First-principles data

When BaAg$_{2}$GaSn (P4/nmm) is calculated with r2SCAN, the spectral reflectance R(λ) at 450 nm is 53 %, the spectral reflectance R(λ) at 550 nm is 58 %, the spectral reflectance R(λ) at 633 nm is 66 % and the spectral reflectance R(λ) at 650 nm is 66 %.